Task: estimate the r²SCAN+rVV10 result for monoclinic Co2Sc2Se5 [Cm, no. 8].
Answer: magnetic moment per atom 0.00 Bohr magnetons per atom

Q: What does r²SCAN+rVV10 give for ZnMnCrTe3 [P3m1]?
A: The magnetic moment per atom is 0.08 Bohr magnetons per atom.

Task: estimate the r²SCAN+U result for monoclinic ZnFeInO4 [P2_1/m, no. 11].
Answer: magnetic moment per atom 0.00 Bohr magnetons per atom

Task: estimate the r²SCAN+U result for cubic Mn3WO6 [Pa-3, no. 205].
Answer: magnetic moment per atom 0.00 Bohr magnetons per atom

Task: estimate the r2SCAN meta-GGA result for rhombohedral Sr3ScMoO6 [R-3c, no. 167].
Answer: magnetic moment per atom 0.00 Bohr magnetons per atom

Q: What does DFT (PBEsol) give for hexagonal Mn10Ga3Ge3 [P-62m, no. 189]?
A: The magnetic moment per atom is 1.61 Bohr magnetons per atom.

Task: estimate the r²SCAN+rVV10 result for orthorhombic NaZnAl2N3 [Pbca, no. 61].
Answer: magnetic moment per atom 0.00 Bohr magnetons per atom

Q: What does r2SCAN meta-GGA give for trigonal Hf2Ti3N4 [P-3m1, no. 164]?
A: The magnetic moment per atom is 0.00 Bohr magnetons per atom.